When Sr2Mg3H10 in C2/m, no. 12 is calculated with r2SCAN (remark: has imaginary modes), the frequency of the most unstable phonon mode is -160 cm^-1 and the upper limit of the phonon spectrum is 1525 cm^-1. When BaSrCaFeO6 in F-43m is calculated with r2SCAN+U (remark: has imaginary modes), the frequency of the most unstable phonon mode is -23 cm^-1.